DFT results

r²SCAN run on an O vacancy near the interface of amorphous SiO2 on amorphous InGaZnO4, 1.6 Å into the amorphous SiO2 from interface 1, total charge +2, reaction: H in the O vacancy + H on a nearby anion → the vacancy + H2 (remark: one path at one site in one model; an end point may not be fully relaxed; may include a change elsewhere in the stack; more than one step, with one saddle converged; not checked against measurements) finished: reverse barrier = 0.19 eV
HISS run on O₂Si-back-bonded Si dangling bond near the SiO2/Si(110) interface, 1.4 Å into the amorphous SiO2 from interface 1, total charge 0, reaction: Si• + H2O → Si-OH + H (remark: one path at one site in one model; the released atom ends up bonded, not free; an end point may not be fully relaxed; more than one step, with one saddle converged; not checked against measurements) finished: reverse barrier = 1.16 eV
HSE06-D3(BJ)//r²SCAN+rVV10 run on dimer-reconstructed Si(100)-(2×1) surface with each dimer atom capped by one Br, etch step (*Si)2(*SiBr)SiBr + Br2(g) → (*Si)2SiBr2 + *SiBr2 (Br2 breaking the Si-Si dimer bond), 1.18 nm² cell (remark: r2SCAN+rVV10 missed its lab check on barriers; a ligand bridges two atoms, which the equation doesn't show; a lower path may exist) finished: reverse barrier = 0.79 eV
RPBE//r²SCAN+rVV10 run on hydroxylated α-cristobalite SiO2(101) with 4.9 single silanols per nm², reaction O-H* + SiMe3(NC4H8) → O-SiMe3* + pyrrolidine (first ligand exchange), 1.63 nm² cell (remark: r2SCAN+rVV10 missed its lab check on barriers; a higher saddle may lie on the way; a lower path may exist; the by-product is still bonded) finished: reverse barrier (from the adsorbed products) = -0.02 eV
rev-vdW-DF2//r²SCAN+rVV10 run on fluorinated anatase TiO2(101), with 5.2 terminal F and 5.2 bridging F per nm², etch step *TiF2 + *O + HF(g) + H2O(g) → *TiF2-F + *O-H + H2O(g) (HF splitting its H-F bond over TiF2 and O, with H2O as the proton's relay), 1.16 nm² cell (remark: not checked against measurements; a higher saddle may lie on the way; the product is barely a minimum; the saddle covers only a later part of the step; the saddle covers only part of the step) finished: reverse barrier (from the adsorbed products) = 0.04 eV
HSE06-D3(BJ)//r²SCAN+rVV10 run on a-HfO2 surface, F surface density 6.7 nm⁻², etch step *HfF4 + *O + HF(g) + H2O(g) → *HfF4-F + *O-H + H2O(g) (HF splitting its H-F bond over HfF4 and O, with H2O as the proton's relay), at a site where one Hf atom starts bonded to O at 1.96, O at 2.03, O at 2.03, F at 2.16, F at 2.18, F at 2.25, F at 2.43 Å, 1.19 nm² cell (remark: not checked against measurements; a barrierless path may exist; a higher saddle may lie on the way; one patch of a glass that a learned potential made; one site of one small amorphous model; other bonds change too; the product isn't quite the equation's; the saddle covers only a later part of the step; the saddle covers only part of the step; the surface is metastable, as it has a lower form) finished: reverse barrier (from the adsorbed products) = 0.36 eV
HSE06-D3(BJ)//r²SCAN+rVV10 with a ωB97M-V cluster correction run on H-terminated Si(001)-(2×1) except at the reaction site, reaction GeH3* + H* → GeH2* + H2(g) (elimination from an adsorbed fragment; the group's H leaves with the other site's H) at the two atoms of one dimer (Ge-GeH3 and Ge-H), 2.36 nm² cell (remark: not checked against measurements; may be too high, as the path was followed without spin; the path's product lies well above the lowest) finished: reverse barrier (from the adsorbed products) = 0.20 eV, overall barrier (largest rise from any state to a later one, desorption included) = 2.41 eV
rev-vdW-DF2//r²SCAN+rVV10 run on Mo(110) with 5.4 Cl per nm² on its terrace, etch step *MoO2 + *Cl → MoO2Cl(g) (the Mo is an adatom, and takes Cl from the terrace), 1.12 nm² cell (remark: not checked against measurements; a lower path may exist; the product is barely a minimum) finished: reverse barrier (from the adsorbed products) = 0.02 eV
HISS run on V_O near the interface of amorphous HfO2 deposited on monolayer MoS2, 1.1 Å into the amorphous HfO2 from interface 1, total charge +2, reaction: H in the O vacancy + H on a nearby anion → the vacancy + H2 (remark: one path at one site in one model; may include a change elsewhere in the stack; not checked against measurements) finished: reverse barrier = 1.27 eV
LC-ωPBE run on undercoordinated Si atom with three Si neighbours near the interface of a HfO2/SiO2 stack on Si(001), 0.6 Å into the Si from interface 4, the lower (001) face of Si against SiO2, total charge 0, reaction: Si• + NH3 → Si-NH2 + H (remark: one path at one site in one model; the bonds that change differ from those named; the released atom ends up bonded, not free; the products have a lower arrangement; not checked against measurements) finished: reverse barrier = 0.60 eV, reaction energy (final less initial state) = 0.82 eV
LC-ωPBE run on Si dangling bond with mixed back-bonding (two C, one N) near nitrided-SiO2-covered 4H-SiC(11-20), 0.6 Å into the 4H-SiC from interface 2, total charge 0, reaction: Si• + H2 → Si-H + H (remark: one path at one site in one model; the end was held apart, and is no minimum; a doubtful saddle; no saddle lies above both ends; the same calculation in HSE06 missed its lab check) finished: reverse barrier = 0.00 eV
HSE06 run on a Si dangling bond (backed by three Si) near the interface of Si2N2O on Si(001), 1.0 Å into the Si from interface 2, total charge -1, reaction: Si-H + H in a bond of the channel → bare Si + H2 (remark: one path at one site in one model; the bonds that change differ from those named; the products have a lower arrangement; this method missed its lab check) finished: reverse barrier = 0.80 eV, reaction energy (final less initial state) = 1.21 eV
r²SCAN run on Si_2O≡Si dangling bond near the Si(001)/HfO2 interface, 0.6 Å into the Si from interface 2, the lower (001) face of Si against HfO2, total charge 0, reaction: Si• + NH3 → Si-NH2 + H (remark: one path at one site in one model; the bonds that change differ from those named; the released atom ends up bonded, not free; not checked against measurements) finished: reverse barrier = 0.54 eV